Calculated properties

| Crystal | Symmetry | Case | Theory | Result |
|---|---|---|---|---|
| MgNi2O4 | Cmcm | Sn substituting for Ni, 1 in 12 | r²SCAN | unit-cell edge length a 2.879 Å; lattice constant b 9.422 Å; c lattice constant 9.392 Å; average distance from the dopant site to its 6 nearest neighbors 2.039 Å; ΔV/V (per-atom volumes) 3.275 % |
| InGaSb2 | P3m1 | - | r²SCAN | average volume per atom 32.1 Å3/atom |
| Fe5Sn | No. 12 | - | PET-OMat-S (machine-learned potential) | incompressibility 132 GPa |
| monoclinic MoO4Zn (110) surface | - | 3.6 Å thin film | HSE | CBM depth below vacuum 3.81 eV |